First-principles data

crystal	space group	system	method	E_coh per atom [eV atom⁻¹]	experiment
tetragonal ordered Mg0.5Cd0.5Se	P-4m2	-	AFQMC	3.076	-
tetragonal RbBrF	I4/mmm	-	AFQMC	2.985	-
rhombohedral ordered LiMg0.5Zn0.5N	R3m	-	AFQMC	3.256	-
monoclinic K2CP2	C2/m	-	AFQMC	3.442	-
tetragonal CFN	I4mm	-	AFQMC	4.486	-
rhombohedral KHI2	R-3m	-	AFQMC	2.269	-
cubic BaSiH6	Fm-3m	-	AFQMC	2.707	-
SiH4	I-43m	-	AFQMC	2.856	-
tetragonal CaLiBN2	I-4m2	-	AFQMC	4.887	-
tetragonal RbIF	I4/mmm	-	AFQMC	2.945	-
rhombohedral C3H12GaN	R3m	-	AFQMC	3.566	-
rhombohedral KHBr2	R-3m	-	AFQMC	2.568	-
cubic MgO	Pm-3m	-	AFQMC	4.335	MgO (Fm-3m): cohesive energy 1000 kJ/mol (enthalpy of atomization)
trigonal Cu2CaSe2	P-3m1	-	AFQMC	3.796	-
CsMgF3	Pm-3m	started as I4/mcm	AFQMC	4.487	-
tetragonal MgBaO2	P4/mmm	-	AFQMC	4.475	-
orthorhombic RbCN	Pmmn	-	AFQMC	4.811	-
rhombohedral COS	R3m	-	AFQMC	4.944	-
RbBr	R3m	-	AFQMC	3.070	RbBr (Fm-3m): cohesive energy 139.3 kcal/mol
CO2	R-3m	-	AFQMC	5.683	-
InAlSbAs	P3m1	-	AFQMC	3.319	-
monoclinic CaSF	C2/m	-	AFQMC	4.648	-
rhombohedral LiNCO	R3m	-	AFQMC	5.231	-
hexagonal SiO2	P6_222	-	AFQMC	6.454	cohesive energy 1859 kJ/mol (β-quartz, 873 K, enthalpy of atomisation from thermochemical data)
rhombohedral BeMgLi2N2	R3m	-	AFQMC	3.768	-
monoclinic RbHSe	P2_1/m	-	AFQMC	2.764	-
trigonal ordered Mg0.5Zn0.5S	P3m1	-	AFQMC	3.581	-